| crystal | symmetry | system | theory | remark | result |
|---|---|---|---|---|---|
| Pr5AgSn3 | P63/mcm | (10-12) surface | r²SCAN+rVV10 | - | E_surf 1.09 J m-2 |
| NiGa2Te4 | P-3m1 | - | r²SCAN+rVV10 | - | ΔHf -0.31 eV per atom |
| HfZr3C4 | Pm-3m | (1 0 0) surface | the study of adsorption in HSE06 (starting from r²SCAN's structures) | on one of two sides that nearly tie | H adsorption energy (HSE06) -0.74 eV; OH adsorption energy (HSE06) 0.233 eV; ΔE_ads(H) − ΔE_ads(OH) (HSE06) -0.97 eV |
| CrGe (chromium monogermanide) | P213 | (1 1 0) surface | r²SCAN | - | E_surf 1.02 J m-2 |
| RbAlF4 (rubidium tetrafluoroaluminate) | P4/mbm | (1 1 0) surface | band alignment in G0W0 (on r²SCAN's bands) | - | E_vac − E_VBM at the G0W0 level 10.78 eV; G0W0 electron affinity -1.64 eV |
| Sc5Tl4 | P63/mcm | - | r²SCAN | - | lowest antisite pair formation energy 1.30 eV |
| Nb5Si3 (pentaniobium trisilicide) | I4/mcm | dilute-limit Sr incorporation | r²SCAN | - | E_sol(Sr) 2.86 eV; solution energy of Sr at the solubility limit 3.45 eV; relaxation volume of the Sr solute 13.3 Å3 |
| RbZnScSe3 | Cmcm | - | r²SCAN | - | net magnetization 0.00 μ_B/atom |